DFT (r2SCAN) predicts that a Zn atom (bonded to 5 O; 3.66 Å from the defect) at an O vacancy (charge +2; the missing O was bonded to 2 In and 1 Zn; nearest metals In at 2.2 Å, In at 2.4 Å, Zn at 2.6 Å, Zn at 3.7 Å and Zn at 3.7 Å) in InGaZnO4 (amorphous, low density, 5.53 g/cm³) (remark: not checked against measurements; a learned potential made the glass; without the cell's charged background, about 0.2 eV higher per unit of positive charge; with the core hole its sign may differ) has an initial-state Zn 1s binding-energy shift (relative to its element's mean in the defect-free film) of 0.16 eV and an initial-state Zn 1s binding-energy shift (relative to the same atom without the defect) of 0.16 eV.